First-principles data

- a 2-atom Rh cluster on Ge(100)-(2×1), with one H on each dimer atom, lowest form found, including any reaction with the surface: PBEsol (remark: the same calculation in r2SCAN+rVV10 missed its lab check; may include a change of the surface itself; it reacts with the surface, and a lower structure may well be missing) binding energy per atom against isolated adatoms (positive if bound) 0.46 eV, energy per atom relative to the bulk metal 1.11 eV, binding energy per atom against free atoms (positive if bound) 5.56 eV
- adsorbed CH<sub>2</sub>CHC on Si-terminated C54-TiSi<sub>2</sub>(111): RPBE//rev-vdW-DF2 (remark: the same calculation in rev-vdW-DF2 missed its lab check) formation energy (against CH4(g) and H2(g)) 4.34 eV
- hydroxylated monoclinic HfO<sub>2</sub> (-111) facet with 2.3 terminal OH and 2.3 μ-OH groups per nm², surface O atom (bonded to 3 Hf, and to Hf of the adsorbate; 1.3 Å below the adsorbate-free surface's top heavy atom) beside the adsorbed product of the step O-Hf(NMe2)3* → O-HfH(NMe2)2* + MeN=CH2 (earlier: Hf(NMe2)4 binds at O-H and loses NMe2 as HNMe2), surface concentration Γ = 0.76 nm⁻²: HSE06 ΔSCF on r²SCAN+rVV10 geometries (remark: its lab check passed, but had no case like this; the product may have lower forms) core-level O 1s binding energy (from the vacuum level of the adsorbate-free surface, calibrated to one measured line) 535.23 eV, core-level O 1s binding-energy shift (relative to the substrate's own line) 0.03 eV
- wurtzite AlN (P63mc), C on N's site next to a vacancy of N, charge 0, atom: Al with 1 C at 1.86 Å and 2 N at 1.87 Å, 1.9 Å from the defect: HSE06 ΔSCF on r²SCAN geometries (remark: such values missed their lab check, which had only other elements) core-level Al 2p binding-energy shift (relative to the perfect crystal) -0.41 eV
- hydrogen loss from adsorbed CH<sub>3</sub>OH (CH<sub>3</sub>OH* → CH<sub>2</sub>OH* + H*) on the Ni/Si-terminated NiSi(010) slab with bulk axes b < a < c: optB88-vdW//rev-vdW-DF2 (remark: the same calculation in rev-vdW-DF2 missed its lab check) activation barrier from the adsorbed reactant 1.38 eV, energy of the transition state relative to the gas-phase reactant 0.53 eV
- unimolecular decomposition of InH(NH<sub>2</sub>)(g) to In(NH<sub>2</sub>)(g) and H(g): ωB97M-V//ωB97X-D3(BJ) (remark: not checked against measurements) bond dissociation energy at 0 K 1.09 eV
- non-crystalline WO<sub>3</sub> bearing 4.1 surface OH per nm² to mimic the native oxide of W metal in comparison with non-crystalline SiO<sub>2</sub> bearing 4.1 surface OH per nm², initial uptake of tetraisopropoxohafnium with no inhibitor, partial pressure of the precursor: 10 Pa: transition-state theory on rev-vdW-DF2//r²SCAN+rVV10 (no better than guessing on published processes) (remark: this method missed its lab check on sticking probabilities; first steps on ideal surfaces, not a film's selectivity; one patch of a glass that a learned potential made; the slab has a lower form; this approach missed its lab check on selectivity; uptake on oxidised W may be too high) log10 of the uptake rate on oxidised W over that on SiO2 (150 °C) 0.0, log10 of the uptake rate on oxidised W over that on SiO2 (250 °C) 0.0, log10 of the uptake rate on oxidised W over that on SiO2 (350 °C) 0.2
- β-Si3N4(0001) with 6.0 F and 6.0 NH per nm², surface F atom (bonded to Hf of the adsorbate; accepting an H bond from N; 0.6 Å above the adsorbate-free surface's top heavy atom) beside reacted Hf(OMe)4 (turned into C4H12FHfO4 (with F from the slab, on Si)), surface concentration Γ = 0.67 nm⁻²: r²SCAN ΔSCF on r²SCAN+rVV10 geometries (remark: its lab check passed, but had no case like this; other products may be lower) core-level F 1s binding energy (from the vacuum level of the adsorbate-free surface, calibrated to one measured line) 689.35 eV
- 4H-SiC(0001) with each outermost Si capped by one OH, N atom (in C6H18HfN3; bonded to 2 C and Hf; accepting an H bond from O; one of 3 alike) of the adsorbed product of the step O-H* + Hf(NMe2)4 → O-Hf(NMe2)3* + HNMe2, surface concentration Γ = 1.02 nm⁻²: r²SCAN ΔSCF on r²SCAN+rVV10 geometries (remark: not checked against measurements; an idealized termination; the product may have lower forms) core-level N 1s binding-energy shift (relative to N bonded to 2 C and Hf in gaseous Hf(NMe2)4) -0.68 eV, initial-state part of the N 1s shift (relative to N bonded to 2 C and Hf in gaseous Hf(NMe2)4) 0.37 eV, final-state (screening) part of the N 1s shift (relative to N bonded to 2 C and Hf in gaseous Hf(NMe2)4) -1.05 eV
- InGaZnO4 (R3m) with Ge on 11.1% of the In sites (1.4×10²¹ cm⁻³), crystal with Ga and Zn in separate layers, periodic array of neutral dopants, at the undoped r2SCAN lattice, no spin-orbit coupling: TASK on r²SCAN geometries (remark: not checked against measurements) calculated band gap of the undoped host 2.672 eV
- gaseous Sb(SiH3)3⁺, doublet, cation of: tris(silyl)antimony: ωB97X-D3(BJ) Hirshfeld charge on the Sb atom 0.27 e, Hirshfeld charge on each silyl ligand 0.25 e, Hirshfeld spin population on the Sb atom 0.78, Hirshfeld spin population on each silyl ligand 0.07
- Te vacancy in freestanding monolayer 2H-WTe<sub>2</sub>: HSE06 (remark: not checked against measurements) formation energy when neutral (from solid Te) 2.57 eV, formation energy when neutral (W-rich) 2.37 eV, formation energy when neutral (Te-rich) 2.57 eV
- a-SiO<sub>2</sub> functionalized with OH at 4.1 groups/nm², C atom (in C16H41HfN4; bonded to 3 H and C; C-C 1.53 Å; one of 7 alike) of reacted Hf(NEt2)4 (turned into C16H41HfN4 (with H from the slab, on O)), surface concentration Γ = 0.34 nm⁻²: PBEsol ΔSCF on r²SCAN+rVV10 geometries (remark: not checked against measurements; one small patch, and a learned potential made the glass; the surface is metastable, as it has a lower form; other products may be lower) core-level C 1s binding-energy shift (relative to C bonded to 3 H and C in gaseous Hf(NEt2)4) 0.26 eV
- one N atom replacing one O atom in a-In<sub>2</sub>O<sub>3</sub>, O position with first-shell In at 2.04, 2.05, 2.10 Å in the undefected host, E<sub>F</sub> at the CB minimum, (1/2)N<sub>2</sub> and (1/2)O<sub>2</sub> as energy references: HSE06 (remark: a learned potential made the glass; not checked against measurements, and a related check on crystals missed; one site in one model; may include the glass's own relaxation) formation energy (charge +1) 4.34 eV, formation energy (charge -1) 4.17 eV
- the gas-phase dissociative ionization e⁻ + AlH3(OMe2) → AlH2(OMe2)⁺ + H + 2 e⁻: ωB97M-V//ωB97X-D3(BJ) (remark: not checked against measurements) thermochemical threshold energy at 0 K 8.91 eV
- 1T-ZrS<sub>2</sub> monolayer, free-standing, with one top-side S point vacancy and one Ni atom: rev-vdW-DF2 on r²SCAN+rVV10 geometries (remark: the same calculation in r2SCAN+rVV10 missed its lab check) binding energy (at its deepest site, against the free atom, positive if bound) 4.91 eV, energy relative to the free atom (at the transition state for passing through) -2.99 eV, energy relative to an adatom on the pristine sheet (at its deepest site) -0.20 eV, energy relative to an adatom on the pristine sheet (at the transition state for passing through) 1.72 eV
- Co_4/ML-WSe<sub>2</sub> (ML = monolayer): r²SCAN+rVV10 (remark: this method missed its lab check; reactions weren't searched for, so a lower one may exist) energy of a form that breaks surface bonds, relative to the lowest intact form -2.32 eV
- AlH(CH<sub>3</sub>)F(ads) → AlH(CH<sub>3</sub>)(ads) + F(ads) on Al-terminated RuAl(100): RPBE//rev-vdW-DF2 activation barrier from the adsorbed reactant 0.97 eV, energy of the transition state relative to the gas-phase reactant -0.81 eV
- amorphous indium gallium zinc oxide with an atomic ratio of In:Ga:Zn = 3:1:1, O atom (bonded to 2 In and 1 Ga; 3.04 Å from the defect) at an O vacancy holding one H (charge -1; as H on metal; the missing O was bonded to 2 In and 2 Zn; nearest metals Zn at 2.0 Å, In at 2.3 Å, In at 2.4 Å, Ga at 2.5 Å and Zn at 2.6 Å): LAK on r²SCAN geometries (remark: such values missed their lab check; a learned potential made the glass; it may ionize in a larger cell; metals trap two of the electrons, and in HSE06 such forms are almost never as stable as charge +1) quadrupole coupling C_Q of ¹⁷O 3.05 MHz
- In-for-Al substitution at the (10-10) 180° domain wall of wurtzite-structure AlN, IDB*-type inversion domain wall (zigzag), defect in the 0 charge state, areal defect density 1/185 Å⁻²: LDA on r²SCAN+rVV10 geometries (remark: not checked against measurements) binding energy to the wall (positive if they attract) 0.005 eV, size of its energy difference between the two domains 0.000 eV
- Pd2Si (P-62m), randomly placed Si atoms on Pd sites, 3.2 per 100 lattice sites, or 5% of the Pd sites: PBEsol (remark: part may come from the host's own distortion; a cell changed shape, which a film might not allow) root-mean-square displacement of the atoms from their lattice sites 0.15 Å, largest principal strain against the perfect crystal at equal volume (in any cell, uncertain by up to 2 points) 4.9 %
- 2H-MoSe<sub>2</sub>, gallium at the molybdenum position: r²SCAN+rVV10 (remark: the spin is unsure) unpaired electrons (charge -1) 2, unpaired electrons (charge -2) 1, unpaired electrons (charge -3) 0.0, local moment on the Ga atom (charge -1, in its PAW sphere) 0.00 μB, local moment on the Ga atom (charge -2, in its PAW sphere) 0.01 μB
- near-interface V_O, amorphous HfO<sub>2</sub> on 1L WSe<sub>2</sub>, 5.0 Å from interface 2 in a-HfO<sub>2</sub>, coordinated by 3 Hf: HSE06+D3(BJ) (remark: one site in one model; a metastable level; this method missed its lab check) transition level above valence band of monolayer WSe2 (+1/0) 1.73 eV, transition level below conduction band of monolayer WSe2 (+1/0) 0.02 eV, transition level above valence band of amorphous HfO2 (+1/0) 4.04 eV, transition level below conduction band of amorphous HfO2 (+1/0) 1.52 eV
- aqueous [Ga(CH5N)(H2O)5]³⁺, octahedral, singlet, ligand bound by 1 amine N; ligand, in any protonation state: methylamine: ωB97M-V/SMD//B3LYP-D4 with no outer waters Wiberg bond order from Ga to the ligand's amine N 0.49, lowest Wiberg bond order from Ga to water 0.38, highest Wiberg bond order from Ga to water 0.40